Calculated properties

formula & symmetry & case & theory & result \\
\hline
ZnYCsTe$_3$ & #63 & - & r2SCAN+rVV10 & formation energy -1.31 eV/atom \\
RhCuGa2 & Cmme & - & r2SCAN, for the best-conducting or the mean polarisation & photon energy at which the imaginary part of the interband dielectric function reaches 1 (highest-conductivity polarization or polarization average) 0.34 eV \\
Sc$_5$GeS$_5$ & #12 & - & r2SCAN+rVV10 & cell volume per atom 19.6 Å^3/atom \\
Bi$_2$SrO$_6$ & #162 & - & BSE on r2SCAN & linear dichroism at the O 1s absorption edge 1.63 Mb; BSE depth of the lowest-energy O K-edge XAS peak below the CBM 0.6 eV \\
AlZnAsSe & #9 & temperature: 300 & Boltzmann equation in r2SCAN+rVV10 & r²SCAN+rVV10 κ$_l$,avg at T = 300 K 11.4 W/(m·K); r2SCAN BTE phonon thermal conductivity κ$_{ph}$ in the direction of poorest heat conduction at 300 K 10.30 W/(m·K); κ$_L$,max/κ$_L$,min at 300 K (r2SCAN, BTE) 1.22; mean ratio of phonon line width to phonon frequency at 300 K (DFT-BTE, r2SCAN) 1.08 %; fractional contribution of intermode tunnelling to κ$_{ph}$ at T = 300 K from the phonon Boltzmann equation in r2SCAN 0.90 % \\
Ga$_2$ZnS$_4$ & #111 & - & phonons at Γ and the response to a field (r2SCAN) & total (electronic + ionic) dielectric constant passed to AMSET 8.9; effective PO phonon energy ħω_PO 37 meV \\
Mg$_2$OSe & #59 & - & r2SCAN meta-GGA & electronic part of the relative permittivity at the r²SCAN level 4.68 \\
Fe5Co2 & R-3m & - & r2SCAN meta-GGA & redness minus yellowness (a* − b*) 0.6 \\
CuVO3 & P-1 & - & r2SCAN+U & density 4.13 g/cm³; formation energy with respect to competing phases 13 meV/atom \\
IrCs$_4$O$_5$ & #79 & (100) slab & r2SCAN meta-GGA & ionization energy 1.00 eV \\
Cd3BeTe4 & I-42m & - & GLLB-SC & calculated E$_g$,dir − E$_g$ (GLLB-SC) 0.00 eV \\
YMg2In3 & Pmmm & (100) surface & DFT (PBEsol) & work function φ 3.97 eV \\